Computed values

- clean diamond(001)-2×1, neutral Al atom on C's site, slab model with a 1.01 nm² lateral cell: rev-vdW-DF2//r²SCAN+rVV10 (remark: r2SCAN+rVV10 missed its lab check; a structure isn't fully relaxed; its electronic state is in doubt) segregation energy to the 4th atomic layer from the 9th, between the dimer rows (negative = energetically favored) -1.97 eV